{"formula": "Ru-Pt-Cu-Al compound Ru2PtCuAl2", "sg": "P4/mmm", "xc": "PET-MAD-S 1.6 (machine-learned potential)", "formation enthalpy [eV atom⁻¹]": -0.5}
{"formula": "MgLaCuAsP", "sg": "Cm", "xc": "vdW-DF2", "remark": "doubtful: it includes the strain energy of another functional's geometry", "formation enthalpy [eV atom⁻¹]": -0.9}
{"formula": "K2ScSbTe4", "sg": "P2/m", "xc": "PBEsol", "formation enthalpy [eV atom⁻¹]": -0.9}
{"formula": "La-Ag-Sn compound La2AgSn2", "sg": "P4/mbm", "xc": "r²SCAN", "formation enthalpy [eV atom⁻¹]": -0.7}
{"formula": "Ba2NiSbO6", "sg": "Fm-3m", "xc": "SCAN", "formation enthalpy [eV atom⁻¹]": -2.2}
{"formula": "Ba2SrS3", "sg": "Immm", "xc": "LDA", "remark": "doubtful: it includes the strain energy of another functional's geometry", "formation enthalpy [eV atom⁻¹]": -2.2}
{"formula": "V-Mo compound V10Mo", "sg": "C2/m", "xc": "HSE06", "remark": "doubtful: it includes the strain energy of another functional's geometry", "formation enthalpy [eV atom⁻¹]": 0.0}
{"formula": "Ba-Au-Cu compound Ba3Au4Cu2", "sg": "C2/m", "xc": "HSE06", "remark": "doubtful: it includes the strain energy of another functional's geometry", "formation enthalpy [eV atom⁻¹]": -0.5}
{"formula": "cesium thallium chloride (Cs2Tl3Cl5)", "sg": "C2/m", "xc": "r²SCAN", "formation enthalpy [eV atom⁻¹]": -1.6}
{"formula": "ordered Hf0.75Zr0.25C", "sg": "P4/mmm", "xc": "HSE06", "remark": "doubtful: it includes the strain energy of another functional's geometry", "formation enthalpy [eV atom⁻¹]": -1.0}
{"formula": "Bi5SbS2Te7", "sg": "Cm", "case": "two-dimensional crystal, 1L", "xc": "r2SCAN+D3(BJ)", "formation enthalpy [eV atom⁻¹]": -0.2}
{"formula": "La-Pd-Sn compound LaPdSn", "sg": "P-62m", "xc": "r²SCAN", "formation enthalpy [eV atom⁻¹]": -1.0}